{"compound": "KNaTiWN4", "space_group": "I-4", "method": "DFT (PBEsol)", "mean electronic relative permittivity": 6.476, "long-wavelength refractive index (mean over directions)": 2.545, "birefringence (extraordinary less ordinary index)": 0.096}
{"compound": "Ag2TaPO6", "space_group": "P-1", "method": "r2SCAN meta-GGA", "mean electronic relative permittivity": 3.802, "long-wavelength refractive index (mean over directions)": 1.950}
{"compound": "HfTiO4", "space_group": "I-4m2, tetragonal", "method": "r2SCAN meta-GGA", "mean electronic relative permittivity": 4.941, "long-wavelength refractive index (mean over directions)": 2.223, "birefringence (extraordinary less ordinary index)": -0.122, "expt.": "HfTiO4 (orthorhombic, Pbcn): refractive index = 2.08 (film, at 550 nm, as deposited, XPS Hf:Ti 0.48:0.52)"}
{"compound": "Au3NbSeTe3", "space_group": "R3m, rhombohedral", "method": "DFT (PBEsol)", "remark": "doubtful", "mean electronic relative permittivity": 10.75, "long-wavelength refractive index (mean over directions)": 3.279}
{"compound": "Ti2Pd2GeSi", "space_group": "R3m, rhombohedral", "system": "+2.4% biaxial strain in the (0001) plane", "method": "DFT (PBEsol)", "remark": "doubtful", "mean electronic relative permittivity": 21.87, "long-wavelength refractive index (mean over directions)": 4.676}
{"compound": "Rb2SeCl4IBr", "space_group": "I4mm, tetragonal", "system": "-1.2% biaxial strain in the (110) plane", "method": "r2SCAN+D3(BJ)-ATM", "mean electronic relative permittivity": 3.927, "long-wavelength refractive index (mean over directions)": 1.982}
{"compound": "AuSiAs", "space_group": "R3m, rhombohedral", "system": "+1.5% uniaxial strain along [11-20]", "method": "DFT (PBEsol)", "remark": "doubtful", "mean electronic relative permittivity": 13.39, "long-wavelength refractive index (mean over directions)": 3.660}
{"compound": "Rb3K3Te2SSe3", "space_group": "R3, rhombohedral", "method": "DFT (PBEsol)", "remark": "doubtful", "mean electronic relative permittivity": 3.982, "long-wavelength refractive index (mean over directions)": 1.996}